DFT results

According to optB88-vdW, Al substituting for Si (site 4 of 10) in Ge2Si5 (R3m) (1 in 30) (remark: doubtful: it includes the strain energy of another functional's geometry) has a ΔE_sub of 0.29 eV.

According to PET-MAD-S 1.6 (machine-learned potential), molybdenum incorporated on the zirconium sublattice (Mo(Zr)) in ordered Hf0.75Zr0.25N (Pm-3m, cubic) (1 in every 4 substituted) has a ΔE_sub of 3.09 eV.

At the PBEsol level, Ag substituting for Li in Li (P-3m1) (1 in 72) shows a ΔE_sub of -0.44 eV.

According to PET-OMat-S (machine-learned potential), gallium incorporated on the silicon sublattice (Ga(Si)) (next to 1 Ge, 4 Si, 3 V and 2 W) in VW3Ge2Si6 (C2/m, monoclinic) (1 in every 18 substituted) has a ΔE_sub of 0.67 eV.

At the PBEsol level, phosphorus incorporated on the arsenic sublattice (P(As)) (site 1 of 2) in Pd2As (P31m, trigonal) (1 in every 9 substituted) shows a ΔE_sub of -0.21 eV.

According to PBE, gallium incorporated on the platinum sublattice (Ga(Pt)) (11-fold site) in NbPt2Al3 (Pmc21, orthorhombic) (1 in every 8 substituted) has a ΔE_sub of 0.82 eV.

According to LDA, nitrogen incorporated on the carbon sublattice (N(C)) in zirconium sulfocarbide MAX phase (1 in every 8 substituted) (remark: doubtful: it includes the strain energy of another functional's geometry) has a ΔE_sub of -2.28 eV.

According to PW91, hafnium incorporated on the titanium sublattice (Hf(Ti)) in TiAl3 (titanium trialuminide) (C2/m, monoclinic) (1 in every 6 substituted) (remark: doubtful: it includes the strain energy of another functional's geometry) has a ΔE_sub of 0.22 eV.

At the PBEsol+D3(BJ) level, selenium incorporated on the phosphorus sublattice (Se(P)) in AlGaNP (R3m, rhombohedral) (1 in every 7 substituted) (remark: doubtful: it includes the strain energy of another functional's geometry) shows a ΔE_sub of -0.34 eV.

According to PBE, strontium incorporated on the rubidium sublattice (Sr(Rb)) in CsRbNiF6 (F-43m, cubic) (1 in every 4 substituted) (remark: doubtful: it includes the strain energy of another functional's geometry) has a ΔE_sub of -3.20 eV.

According to SevenNet-l3i5 (machine-learned potential), bismuth incorporated on the selenium sublattice (Bi(Se)) in a sheet of TaSe2 (tantalum(IV) selenide) (1 in every 24 substituted) has a ΔE_sub of 1.40 eV.

At the rev-vdW-DF2 level, germanium incorporated on the aluminum sublattice (Ge(Al)) (5-fold site) in BaAl4 (I4/mmm, tetragonal) ((001)-oriented, in-plane biaxial strain of +1.5%, 1 of 20 sites doped) (remark: doubtful: it includes the strain energy of another functional's geometry) shows a ΔE_sub of -0.05 eV.

At the PW91 level, germanium incorporated on the aluminum sublattice (Ge(Al)) (site 2 of 4) in GaAl2P3 (P1, triclinic) (1 in every 8 substituted) (remark: doubtful: it includes the strain energy of another functional's geometry) shows a ΔE_sub of 1.88 eV.

At the PET-OMat-S (machine-learned potential) level, Ni substituting for Mo in C15 ZrMo2 (Fd-3m) (1 in 16) shows a ΔE_sub of -0.08 eV.

At the r2SCAN level, oxygen incorporated on the nitrogen sublattice (O(N)) in Al2GaBNP3 (Amm2, orthorhombic) (1 in every 4 substituted) (remark: doubtful: it includes the strain energy of another functional's geometry) shows a ΔE_sub of -1.80 eV.

According to PBE+D3(BJ), chlorine incorporated on the selenium sublattice (Cl(Se)) (site 1 of 2) in ordered SnS0.75Se0.5Te0.75 (Pm, monoclinic) (1 in every 4 substituted) has a ΔE_sub of -0.76 eV.

At the PET-MAD-S 1.6 (machine-learned potential) level, mercury incorporated on the indium sublattice (Hg(In)) in Ag3In2Sn (P4/mmm, tetragonal) (1 in every 8 substituted) shows a ΔE_sub of 0.16 eV.

At the revPBE level, P substituting for Si (next to 1 Si and 3 Sn) in SnSi2 (P-3m1) (1 in 16) (remark: doubtful) shows a ΔE_sub of -0.07 eV.

According to PBE, Sb substituting for Sn in CdSnO3 (R32) (1 in 6) (remark: doubtful: it includes the strain energy of another functional's geometry) has a ΔE_sub of 0.84 eV.

At the PET-MAD-S 1.6 (machine-learned potential) level, nitrogen incorporated on the germanium sublattice (N(Ge)) in zinc-blende Si0.5Ge0.5 (F-43m, cubic) (1 in every 16 substituted) shows a ΔE_sub of 1.39 eV.

According to r2SCAN+rVV10, nickel incorporated on the cobalt sublattice (Ni(Co)) in TiNbCo4 (F-43m, cubic) (1 in every 16 substituted) (remark: doubtful: it includes the strain energy of another functional's geometry) has a ΔE_sub of 0.02 eV.

According to r2SCAN, bismuth incorporated on the tellurium sublattice (Bi(Te)) (site 5 of 6) in Hg2ZnTe3 (P1, triclinic) (1 in every 12 substituted) has a ΔE_sub of 1.35 eV.

At the PBEsol level, Co substituting for Zn in Zn2C (Pnnm) (1 in 16) shows a ΔE_sub of 0.30 eV.

According to LDA, Cd substituting for Mg (site 1 of 2) in Mg3Zn2O5 (I4/mmm) (1 in 15) (remark: doubtful: it includes the strain energy of another functional's geometry) has a ΔE_sub of 4.25 eV.